Simulation summary

crystal, symmetry, system, functional, ΔE_f of the defect at midgap under optimal growth conditions for its formation [eV]
zinc-blende GeSi, F-43m, Rh on Ge's site, "the study of a defect (r2SCAN, against HSE06's band edges)", 2.00